Calculated properties

Task: estimate the r²SCAN+rVV10 result for an adsorbed ruthenium cluster of 4 atoms on clean MgO(100) (not reacted with the substrate) (remark: this method missed its lab check).
Answer: energy of the heaped or upright form less the flat-lying form -0.11 eV

Q: What does optB88-vdW//rev-vdW-DF2 give for the reaction Al(CH3CH(CH2)CH3)2Cl* → Al(CH3CH(CH2)CH3)Cl* + CH3CH(CH2)CH3* on Al/Ni-terminated NiAl(110) (remark: this method puts whole depositions too far uphill)?
A: The ΔE_rxn (species adsorbed separately) is 0.21 eV.

Task: estimate the HSE06 result for hexagonal vanadium disilicide (r2SCAN lattice parameters and atomic positions).
Answer: ballistic conductance per unit area across the (0001) plane 0.342 ×10¹⁵ S/m², ballistic conductance per unit area across the (10-10) plane 0.342 ×10¹⁵ S/m², ballistic conductance per unit area across the (11-20) plane 0.352 ×10¹⁵ S/m² and ballistic conductance per unit area across the (10-11) plane 0.375 ×10¹⁵ S/m²

Task: estimate the r²SCAN-D4//ωB97X-D3(BJ) result for the gas-phase dissociative ionization e⁻ + Rh(EtCp)(cod) → Rh(cod) + EtCp⁺ + 2 e⁻ (cod: 1,5-cyclooctadiene) (remark: not checked against measurements; a ground state's spin is unsure).
Answer: thermodynamic threshold energy at 0 K 11.63 eV

Task: estimate the transition-state theory on ωB97M(2)//ωB97M-V result for the gas-phase reaction AlMeCl2 + H2O → AlMeCl(OH) + HCl (remark: not checked against measurements; the saddle lies below the separated products; the reactants first form a complex; the barrier from the reactants' complex may be much higher).
Answer: common logarithm of the pseudo-unimolecular rate constant in s⁻¹ at 200 °C with the co-reactant at 100 Pa 3.0, common logarithm of the pseudo-unimolecular rate constant in s⁻¹ at 300 °C with the co-reactant at 100 Pa 2.9 and common logarithm of the pseudo-unimolecular rate constant in s⁻¹ at 400 °C with the co-reactant at 100 Pa 2.9

Task: estimate the rev-vdW-DF2 result for 2L HfS2 with parallel AbC BcA stacking (bottom-up stacking notation, uppercase anions) (remark: not checked against measurements).
Answer: VBM energy with the top-side vacuum level set to zero -6.485 eV and conduction band minimum relative to the top vacuum level -5.450 eV

Q: What does r²SCAN+rVV10 give for one Au atom on free-standing monolayer 1T-SnS2 with one S vacancy in the upper face (where it lands from above) (remark: the spin state depends on the k-mesh)?
A: The m_Hirshfeld(Au) is 0.04 Bohr magnetons and the total magnetization is 1 Bohr magnetons.

Q: What does ωB97M-V/SMD//B3LYP-D4 give for the second transition state in the aqueous cleavage of the Si-O bond of SiF3-OSi(NH2)3 (a cluster model of silicon oxynitride) by HF2⁻ (3 further explicit waters, etchant at 1 mol/L, associative path; at this point: Si-F forms)?
A: The Si-O WBO (bond to leaving group) is 0.60, the IAO charge on the central Si atom is 1.99 e, the leaving O atom charge (IAO) is -1.02 e and the Si-F WBO (bond being formed) is 0.07.

Q: What does HSE06 give for H_i near the a-HfO2/a-SiO2 interface (d = 0.4 Å from interface 2 into a-SiO2, bonding: 1 O (q = +1), 1 Si (q = -1)) (remark: one site in one model; a metastable level; the H stays a proton, with its electrons on the stack's own atoms; not converged with the cell's size; its depth differs with its charge; this method missed its lab check)?
A: The trap energy ET − EV for the 0/-1 transition, with respect to the a-HfO2 valence band is 2.29 eV, the EC − Et (0/-1, a-HfO2) is 3.26 eV, the trap energy ET − EV for the 0/-1 transition, with respect to the a-SiO2 valence band is 2.76 eV and the EC − Et (0/-1, a-SiO2) is 4.71 eV.

Q: What does r2SCAN give for F on O's site next to Mg on Hf's site in monoclinic HfO2 (P21/c) (in its lowest form at each charge) (remark: not checked against measurements)?
A: The relaxation volume for q = -1, EF at the VBM is 1.2 Å3, the defect relaxation volume in charge state -1 at EF = E_CBM is 0.3 Å3, the sensitivity of the defect formation energy to biaxial tensile strain in the (001) plane, charge state -1, electron chemical potential at the VBM is 4 meV/% and the rate of change of formation energy with axial tensile strain, stress applied along [100] only, charge -1, electron chemical potential at the valence band maximum is -51 meV/%.

Task: estimate the r²SCAN-D4//PBE0-D3(BJ) result for the gas-phase reaction ZrCl3(OMe) → ZrCl3 + OMe (remark: not checked against measurements).
Answer: bond dissociation energy at 298 K (as an enthalpy) 466.5 kJ mol⁻¹

Task: estimate the HSE06-D3(BJ)//r²SCAN+rVV10 result for bis(cyclopentadienyl)ruthenium adsorbed on a full inhibitor layer of (dimethylamino)trimethylsilane (bound by SiMe3(NMe2) + H* → SiC3H9* + C2H7N; 0.7 per nm²) on methylated amorphous SiO2 (a model of SiOCH), with 2.8 Si-CH3 and 1.4 OH per nm² (1.45 nm² cell) (remark: not checked against measurements; one patch of a glass that a learned potential made; the slab may have a lower form).
Answer: adsorption energy of the intact molecule, negative when bound -0.71 eV

Task: estimate the DD-RSH-CAM result for silicon in an interstitial position in ScAl7N8 (Cm) (ordered alloy) (remark: this charge state isn't settled).
Answer: nearest-neighbour Si–N distance, charge state +2 1.71 Å, nearest-neighbour Si–N distance, charge state -1 1.72 Å and nearest-neighbour Si–N distance, charge state -2 1.81 Å

Q: What does ωB97M-V/SMD//B3LYP-D4 give for the reaction of H2O2 with YF2(H2O)–OY(OH)2(H2O) (model compound for Y2O3) in water that cleaves the Y–O linkage but not the reagent's O–O bond (pathway with the entering group first bound to the metal, at 1 M etchant with 3 more explicit waters) (remark: this method missed its lab check; includes the metal's uptake of water; the metal may hold too few waters; forms with a further bridge, which can be much lower, were left out)?
A: The Gibbs free energy of association of the separated reactants into the reactant complex at 25 °C is -57.3 kJ mol⁻¹, the G(TS1) − G(separated reactants) for Y–O bond formation with H transfer at 25 °C is -45.6 kJ mol⁻¹, the ΔG of the intermediate vs. separated reactants (bond intact, new ligand other than H2O on the metal, 25 °C) is -95.1 kJ mol⁻¹, the Gibbs energy of the second transition state relative to the separated reactants (Y-O forms and Y-O breaks, 25 °C) is -51.9 kJ/mol and the Gibbs energy ΔG of the post-reactive complex relative to the reactants at infinite separation (25 °C) is -53.0 kJ mol⁻¹.

Q: What does scalar-relativistic PBE0 give for the Kr–Tc pair (neutral atoms, isolated) (lowest electronic state found, relative to the separated-atom limit) (remark: not checked against measurements)?
A: The pair interaction energy at an interatomic distance of 0.7 Å is 751.3 eV, the pair interaction energy at an interatomic distance of 0.8 Å is 470.9 eV, the pair interaction energy at an interatomic distance of 0.9 Å is 300.7 eV, the pair interaction energy at an interatomic distance of 1 Å is 192.7 eV, the pair interaction energy at an interatomic distance of 1.1 Å is 124.1 eV and the pair interaction energy at an interatomic distance of 1.2 Å is 81.28 eV.

Task: estimate the HSE06 on r²SCAN+rVV10 geometries result for Sn-alloyed polar Pca2₁ HfO2 with Sn on 3.12% of cation sites (zero stress, one Hf31SnO64 SQS supercell, coherent switching path through the t-phase).
Answer: theoretical band gap (at the transition state) 5.88 eV